## Si2Se3 in P-31m, keeping the Si2Te3 lattice
HSE06 results
calculated band gap E_g: 0.0 eV

## Ag3Au3In2 in C2, +2% biaxial strain in the (001) plane
r2SCAN results
half-trace of the in-plane stress tensor (compression negative): 1.386 GPa

## RuCu2Pt2Pd4 in Imm2
mBEEF results
electronic DOS in a window of about ±0.2 eV centered on the Fermi energy: 0.759 states/eV per atom
DOS spin polarization near E_F: 6.16 %
maximum site-projected spin moment: 1.993 μ_B

## CaSbAsO6 in P-31m, keeping the SrSbAsO6 lattice
AM05 results
remark: doubtful
hole effective mass (harmonic mean over directions): 6.663 m0

## FeMn2Ni in P2/m
PBEsol results
remark: doubtful
mean atomic volume: 11 Å^3/atom

## BeZnSn2As4 in I-4
PET-MAD-S 1.6 (machine-learned potential) results
polycrystalline shear modulus in the Voigt-Reuss-Hill approximation: 37.49 GPa
modulus of elasticity (Hill average): 93.25 GPa
C11: 94.55 GPa
C12: 42.52 GPa
C13: 43.97 GPa
C33: 95.33 GPa

## ScAgZnAl in F-43m
PBEsol results
electronic DOS in a window of about ±0.2 eV centered on the Fermi energy: 0.305 states/eV per atom
average Fermi velocity: 7.863 10⁵ m/s
polycrystalline shear modulus in the Voigt-Reuss-Hill approximation: 37.66 GPa
modulus of elasticity (Hill average): 100.4 GPa
C11: 124.1 GPa
C12: 88.83 GPa

## Sr4ZnCdGe4O2S12 in P-4
r2SCAN results
remark: doubtful
hole effective mass (harmonic mean over directions): 1.833 m0

## CsCdCO3F in P-6m2
PBEsol results
formation enthalpy: -1.7 eV/atom

## Ti3TaCo4Ga4 in Pmm2
PBEsol results
magnetic moment: 0.2 μB/atom

## Ti4W5 in I4/mmm, uniaxial [100] strain of +1.2%
HSE06 results
mean atomic volume: 16 Å^3/atom

## Ta2Fe3Ni in R-3m, parallel spin alignment
PBEsol results
lattice parameter a: 4.691 Å
unit cell dimension c: 11.78 Å
D_calc: 13.05 g/cm^3
average nearest-neighbour interatomic distance: 2.489 Å

## Zr2Co3NiSi4 in C222
PBEsol results
mean atomic volume: 13 Å^3/atom

## Nb3Ru4Ni in I4/mmm
PBEsol results
D_calc: 10.50 g/cm^3
average nearest-neighbour interatomic distance: 2.614 Å
lattice parameter a: 4.412 Å
unit cell dimension c: 12.05 Å
mean distance d_avg of the 14 nearest atoms from the Ni site: 2.834 Å

## Ag3Al5 in Cm, (001) biaxial strain, ε = +2%
EAM (force field) results
mean atomic volume: 17 Å^3/atom

## HgBe3S3Te in P3m1
ωB97X results
calculated smallest valence-to-conduction band gap at the same k-point: 5.832 eV